| crystal | system | method | remark | result |
|---|---|---|---|---|
| gaseous [InMeCl2]2 | - | PBE0-D3(BJ) | - | dipole moment of the molecule, μ 1.49 D; HOMO energy, E_HOMO -8.46 eV; calculated E_gap (HOMO-LUMO) 6.83 eV; zero-point vibrational energy (ZPVE) 201.9 kJ mol⁻¹; standard absolute molar entropy, 298 K 541 J/(mol K); harmonic frequency of the strongest IR band 236 1/cm |
| gaseous Zn(C13H30N3S)2 (C13H30N3S has SMILES CC(C)(C)N=S(C)(=NC(C)(C)C)[N-]C(C)(C)C) | from the crystal with space group C2/c, 2 formula units per primitive cell, an ordered model of a disordered crystal | rev-vdW-DF2 | - | magnitude of the molecular dipole 1.48 D; mean Zn–N bond distance 2.018 angstrom |
| gaseous Mo(EtCp)2H | name: bis(ethylcyclopentadienyl)hydridomolybdenum | ωB97M-V without VV10//ωB97X-D3(BJ) | - | permanent dipole moment (PDM) 0.36 D |
| gaseous GeMe3(hfac) | hfac: hexafluoroacetylacetonato | PBE0-D3(BJ) | - | dipole moment of the molecule, μ 3.44 D; HOMO energy, E_HOMO -7.80 eV; calculated E_gap (HOMO-LUMO) 5.37 eV; zero-point vibrational energy (ZPVE) 465.7 kJ mol⁻¹; standard absolute molar entropy, 298 K 617 J/(mol K); harmonic frequency of the strongest IR band 1292 1/cm |
| gaseous TiEt3 | - | PBE0-D3(BJ) | - | dipole moment of the molecule, μ 1.60 D; HOMO energy, E_HOMO -4.95 eV; calculated E_gap (HOMO-LUMO) 3.99 eV; zero-point vibrational energy (ZPVE) 493.1 kJ mol⁻¹; standard absolute molar entropy, 298 K 478 J/(mol K); harmonic frequency of the strongest IR band 494 1/cm |
| gaseous WO(HCOO)F3 | - | ωB97X-D3(BJ) | - | electric dipole magnitude 2.39 D |
| gaseous SiH(OMe)3 | name: trimethoxysilane | ωB97M-V without VV10//ωB97X-D3(BJ) | - | permanent dipole moment (PDM) 1.32 D |
| gaseous Hf(OSiCl(OSiH3)2)Cp2Cl | - | ωB97X-D3(BJ) | - | electric dipole magnitude 4.59 D |
| gaseous Mo(OH)F4I | - | ωB97X-D3(BJ) | - | electric dipole magnitude 3.27 D |
| gaseous Pt(PF3)4 | - | PBE0-D3(BJ) | - | dipole moment of the molecule, μ 0.00 D; HOMO energy, E_HOMO -8.06 eV; calculated E_gap (HOMO-LUMO) 7.44 eV; zero-point vibrational energy (ZPVE) 111.4 kJ mol⁻¹; standard absolute molar entropy, 298 K 620 J/(mol K); harmonic frequency of the strongest IR band 911 1/cm |
| K–Rh pair (neutral atoms, isolated) | lowest electronic state found, positive when Rh carries the partial positive charge | scalar-relativistic r²SCAN | - | dipole moment μ at an interatomic distance of 1.2 Å 1.51 D; dipole moment μ at an interatomic distance of 1.3 Å 1.02 D; dipole moment μ at an interatomic distance of 1.4 Å 0.37 D; dipole moment μ at an interatomic distance of 1.5 Å -0.35 D; dipole moment μ at an interatomic distance of 1.6 Å -1.08 D; dipole moment μ at an interatomic distance of 1.8 Å -2.46 D |
| gaseous RuH(NHSi(OSiH3)3)(chd)(CO)2 | chd: 1,3-cyclohexadiene | ωB97X-D3(BJ) | a species has a lower, rearranged form | electric dipole magnitude 5.15 D |
| gaseous Ag(nacnac) | nacnac: N,N'-dimethyl-2,4-pentanediiminato | PBE0-D3(BJ) | - | dipole moment of the molecule, μ 0.94 D; HOMO energy, E_HOMO -5.02 eV; calculated E_gap (HOMO-LUMO) 3.65 eV; zero-point vibrational energy (ZPVE) 506.2 kJ mol⁻¹; standard absolute molar entropy, 298 K 454 J/(mol K); harmonic frequency of the strongest IR band 1536 1/cm |
| gaseous CH3N(CH3)SiH2OSiH2OSiH2OSiH2OH | - | ωB97X-D3(BJ) | - | electric dipole magnitude 2.85 D |
| gaseous Ru(C2H5)Cp(CO)2 | - | PBE0-D3(BJ) | - | static dipole moment 3.16 D; HOMO eigenvalue -6.56 eV; calculated ΔE_HOMO-LUMO 5.86 eV; zero-point vibrational energy (ZPVE) 441.0 kJ mol⁻¹; S⦵ at 298 K 464 J/(mol K) |
| gaseous [AlBr3]2 | - | PBE0-D3(BJ) | - | dipole moment of the molecule, μ 0.07 D; HOMO energy, E_HOMO -8.62 eV; calculated E_gap (HOMO-LUMO) 7.10 eV; zero-point vibrational energy (ZPVE) 21.3 kJ mol⁻¹; standard absolute molar entropy, 298 K 515 J/(mol K); harmonic frequency of the strongest IR band 381 1/cm |
| gaseous ZnMe(O2CH) | name: (formato)(methyl)zinc | ωB97M-V without VV10//ωB97X-D3(BJ) | - | permanent dipole moment (PDM) 0.17 D |
| gaseous S(O)H | name: hydridooxosulfur | ωB97M-V without VV10//ωB97X-D3(BJ) | - | permanent dipole moment (PDM) 2.32 D |
| gaseous [Cd(OH)2]2 | - | PBE0-D3(BJ) | a structure keeps a stray imaginary mode | dipole moment of the molecule, μ 0.21 D; HOMO energy, E_HOMO -7.69 eV; calculated E_gap (HOMO-LUMO) 5.83 eV; zero-point vibrational energy (ZPVE) 136.4 kJ mol⁻¹; standard absolute molar entropy, 298 K 453 J/(mol K); harmonic frequency of the strongest IR band 567 1/cm |
| an isolated pair of neutral Rb and Cs atoms | lowest electronic state found, positive if the Cs end is positive | scalar-relativistic r²SCAN | - | dipole moment μ at an interatomic distance of 0.35 Å -2.40 D; dipole moment μ at an interatomic distance of 0.4 Å -0.29 D; dipole moment μ at an interatomic distance of 0.45 Å 0.44 D; dipole moment μ at an interatomic distance of 0.5 Å -1.22 D; dipole moment μ at an interatomic distance of 0.6 Å -1.51 D; dipole moment μ at an interatomic distance of 0.7 Å -0.98 D |
| gaseous Rh(CO)(N2) | name: carbonyl(dinitrogen)rhodium | ωB97M-V without VV10//ωB97X-D3(BJ) | - | permanent dipole moment (PDM) 2.09 D |
| an isolated pair of neutral Se and Y atoms | lowest electronic state found, positive if the Y end is positive | scalar-relativistic r²SCAN | - | dipole moment μ at an interatomic distance of 0.7 Å 2.36 D; dipole moment μ at an interatomic distance of 0.8 Å 2.43 D; dipole moment μ at an interatomic distance of 0.9 Å 2.33 D; dipole moment μ at an interatomic distance of 1 Å -0.03 D; dipole moment μ at an interatomic distance of 1.1 Å 0.43 D; dipole moment μ at an interatomic distance of 1.2 Å 0.78 D |
| gaseous [ZnBr2]2 | name: zinc dibromide dimer | ωB97M-V without VV10//ωB97X-D3(BJ) | - | permanent dipole moment (PDM) 0.02 D |
| Ir–Pb pair (neutral atoms, isolated) | lowest electronic state found, positive when Pb carries the partial positive charge | scalar-relativistic r²SCAN | - | dipole moment μ at an interatomic distance of 1.6 Å 1.24 D; dipole moment μ at an interatomic distance of 1.8 Å 1.36 D; dipole moment μ at an interatomic distance of 2 Å 0.67 D; dipole moment μ at an interatomic distance of 2.2 Å 1.19 D; dipole moment μ at an interatomic distance of 2.4 Å 1.72 D |
| an isolated pair of neutral Mg and Cs atoms | lowest electronic state found, positive if the Cs end is positive | scalar-relativistic r²SCAN | - | dipole moment μ at an interatomic distance of 0.5 Å -0.08 D; dipole moment μ at an interatomic distance of 0.6 Å 3.54 D; dipole moment μ at an interatomic distance of 0.7 Å 3.70 D; dipole moment μ at an interatomic distance of 0.8 Å 4.70 D; dipole moment μ at an interatomic distance of 0.9 Å 4.45 D; dipole moment μ at an interatomic distance of 1 Å 5.32 D |
| gaseous GeH3(SMe) | name: (methanethiolato)germane | ωB97M-V without VV10//ωB97X-D3(BJ) | - | permanent dipole moment (PDM) 1.39 D |
| As–Ba pair (neutral atoms, isolated) | lowest electronic state found, positive when Ba carries the partial positive charge | scalar-relativistic r²SCAN | - | dipole moment μ at an interatomic distance of 0.3 Å -0.27 D; dipole moment μ at an interatomic distance of 0.35 Å -1.02 D; dipole moment μ at an interatomic distance of 0.4 Å -0.48 D; dipole moment μ at an interatomic distance of 0.45 Å -1.57 D; dipole moment μ at an interatomic distance of 0.5 Å 0.68 D; dipole moment μ at an interatomic distance of 0.6 Å 1.30 D |
| gaseous ZrCpMe2 | name: (cyclopentadienyl)dimethylzirconium | ωB97M-V without VV10//ωB97X-D3(BJ) | - | permanent dipole moment (PDM) 1.38 D |
| gaseous Al(C9H19N)(C3HF6O)3 (C9H19N has SMILES CC1(C)CCCC(C)(C)N1, C3HF6O has SMILES [O-]C(C(F)(F)F)C(F)(F)F) | from the crystal with space group P21/c, 4 formula units per primitive cell, hypothetical packing copied from the In analogue | rev-vdW-DF2 | - | magnitude of the molecular dipole 8.32 D; mean Al–O bond distance 1.742 angstrom; mean Al–N bond distance 2.014 angstrom |
| gaseous NbF4(NEt2) | - | PBE0-D3(BJ) | - | dipole moment of the molecule, μ 4.92 D; HOMO energy, E_HOMO -7.93 eV; calculated E_gap (HOMO-LUMO) 5.55 eV; zero-point vibrational energy (ZPVE) 388.7 kJ mol⁻¹; standard absolute molar entropy, 298 K 482 J/(mol K); harmonic frequency of the strongest IR band 660 1/cm |
| gaseous Sn(tBu) | name: (tert-butyl)tin | ωB97M-V without VV10//ωB97X-D3(BJ) | - | permanent dipole moment (PDM) 0.49 D |
| gaseous CuH(vtms) | vtms: vinyltrimethylsilane, SiC5H12 | ωB97X-D3(BJ) | - | electric dipole magnitude 4.70 D |